Computed values

1. ZrOTe (P4/nmm, #129), substitutional F impurity at the Te site, growth conditions giving the lowest defect formation energy: r²SCAN+rVV10 with HSE06 band edges (remark: further charges may be stable) defect formation energy E^f for a mid-gap Fermi level 0.69 eV
2. LiB13C2 (Imma, #74), substitutional Al impurity at the C site, growth conditions giving the lowest defect formation energy: r²SCAN with HSE06 band edges defect formation energy E^f for a mid-gap Fermi level 3.04 eV
3. La2TiO5 (Pnma), F on O's site, site 4c at 0.49 0.25 0.1, in the growth that favours it most: r²SCAN with HSE06 band edges (remark: further charges may be stable) defect formation energy E^f for a mid-gap Fermi level -1.09 eV
4. stannite Cu2ZnGeS4, Ge-on-Zn antisite, growth conditions giving the lowest defect formation energy: r²SCAN with HSE06 band edges (remark: further charges may be stable) defect formation energy E^f for a mid-gap Fermi level 1.11 eV
5. Pb2ZrTiO6 (lead zirconium titanium oxide) (R3m, #160), substitutional Bi impurity at the Pb site, 3a site, fractional coordinates 0, 0, 0.5, growth limit where the defect forms most readily: r²SCAN with HSE06 band edges (remark: further charges may be stable) defect formation energy E^f for a mid-gap Fermi level 0.09 eV
6. HfO2 (P42/nmc), interstitial Li, in the growth that favours it most: r²SCAN with HSE06 band edges (remark: further charges may be stable) defect formation energy E^f for a mid-gap Fermi level 0.07 eV
7. Ag2In2Se3S (C2), interstitial H, in the growth that favours it most: r²SCAN+rVV10 with HSE06 band edges defect formation energy E^f for a mid-gap Fermi level 1.09 eV
8. C17H17O5P (P21, #4), H-site vacancy, 2a site (0.45, 0.4, 0.39), in equilibrium with the host's decomposition products: r²SCAN+rVV10 with HSE06 band edges (remark: further charges may be stable) defect formation energy E^f for a mid-gap Fermi level 2.30 eV